formula & case & functional & remark & result \\
\hline
S substituting for Al at the Σ3 (111)[1-10] symmetric tilt grain boundary in CsCl-type NiAl & 1.76 solute atoms per nm² & DFT-r2SCAN & - & shortest S–Ni interatomic distance 2.20 Å; Bader-analysis charge state of the sulfur solute (negative = electrons gained) -0.76 e; normal expansion relative to the clean grain boundary 0.02 Å \\
the 180° domain wall on (010) in polar orthorhombic (Pca21) Hf0.5Zr0.5O2 & with the tetragonal pattern kept and the polar layers shifted by half a cell, cations ordered in planes that alternate along c, at +2% biaxial strain across the polar axis & HSE06 on r2SCAN+rVV10 geometries & not checked against measurements; no true barrier, as the top lies below an end in this method & energy barrier for collective wall migration by one step (O remains in its cation tetrahedron) -18.5 mJ/m² \\
HCl adsorbed on bare rutile-phase SnO2(110) & coverage 0.78 per nm², reacted: split into Cl (on Sn) and H (on O), 1 Cl-H bond opened & RPBE-D3//r2SCAN+rVV10 & not checked against measurements; depends on the slab's thickness & reactive adsorption energy relative to the gas-phase molecule (negative = exothermic) -2.02 eV \\
dissociation of adsorbed CH3CHCH2 into adsorbed CH3CHCH and an adsorbed H atom on Si-terminated PtSi(011) (axes b < a < c) & - & RPBE//rev-vdW-DF2 & - & forward activation barrier from the adsorbed reactant 1.78 eV; transition-state level on the energy profile, with the gas-phase reactant as zero 0.68 eV \\
reactant complex for gas-phase abstraction from Al(CH3)3 by atomic chlorine to give Al(CH2)(CH3)2 and HCl & doublet state & r2SCAN-D4//ωB97X-D3(BJ) & not checked against measurements & H − H(separated reactants) at 298 K -220.7 kJ/mol \\
non-crystalline In–Ga–Zn oxide with [In]:[Ga]:[Zn] = 2:1:1 & O atom (bonded to 3 In and 1 Zn; 2.94 Å from the defect) at an O vacancy holding one H (charge -1; as H on metal; the missing O was bonded to 3 In and 1 Zn; nearest metals In at 2.0 Å, In at 2.1 Å, Zn at 2.3 Å, In at 2.5 Å and Zn at 3.3 Å) & DFT-r2SCAN & such values missed their lab check; a learned potential made the glass; it may ionize in a larger cell; metals trap two of the electrons, and in HSE06 such forms are almost never as stable as charge +1; includes a lasting rearrangement of the glass & C_Q(¹⁷O) -2.17 MHz; EFG tensor asymmetry 0.77 \\
α-cristobalite SiO2(101) slab with single (Q3) silanols at a coverage of 4.9 nm⁻² & surface O atom (bonded to H and Si, and to Zn of the adsorbate; 0.1 Å below the adsorbate-free surface's top heavy atom) beside the adsorbed product of the step Zn-O-H* + Hf(NMe2)4 → Zn-O-Hf(NMe2)3* + HNMe2 (earlier: ZnMe2 binds at O-H and loses Me as CH4, then H2O replaces the grafted group's Me with OH, releasing CH4), coverage 0.61 × 10¹⁴ cm⁻² & PBEsol ΔSCF on r2SCAN+rVV10 geometries & its lab check passed, but had no case like this; the product may have lower forms & O 1s core ionization energy (relative to the vacuum level of the surface with no adsorbate, calibrated using one experimental peak) 539.09 eV; O 1s core-level shift with respect to the substrate line 1.15 eV \\
cyclo-C(CC)CCC(CH2)CHCH adsorbed on Ru(10-15) & - & rev-vdW-DF2 & this method missed its lab check & formation energy ΔEf with respect to gaseous CH4 and H2 8.05 eV \\